First-principles data

Crystal & Symmetry & Functional & V/N [A^3/atom] \\
\hline
Sc$_{3}$Pd$_{4}$Sn & Im$\bar{3}$m, cubic & DFT (r2SCAN) & 17.8 \\
ordered CuTe$_{0.75}$S$_{0.25}$ & Pmm2, orthorhombic & r²SCAN+rVV10 & 21.0 \\